With DFT (r2SCAN), we obtain for a ThYSi2(22-1) slab (space group C2/c) a surface energy per unit area of 1.11 J/m^2.
With DFT (r2SCAN), we obtain for the (01-13) surface of Ba6Ca2ZnSe3O18 (space group P-3m1) (remark: may be polar) a surface energy per unit area of 0.94 J/m^2.
With hybrid DFT (HSE06), we obtain for 2H-tantalum ditelluride (space group P63/mmc) a calculated minimum direct band gap of 0.43 eV.
With DFT (r2SCAN), we obtain for BePb2Si2O7 (space group P-421m) a bulk modulus K of 100 GPa.